According to transition-state theory on r²SCAN+rVV10, the reaction Si-C + H2O → Si-OH + H-C of one molecule with one Si-C bond in Si36N22C28H54 model of a-SiCN:H at 39 at% H (for one representative 1.89 Å Si–C bond, attacked Si coordinated by 3 N and 1 C, leaving C by 2 H and 2 Si, at 107°, 110° and 115° to the breaking bond) (remark: not checked against measurements; the glass is a bond-switching model; no tunnelling or back reaction) has a base-10 logarithm of the ZPE-inclusive rate prefactor in s⁻¹ at 900 °C of 12.1.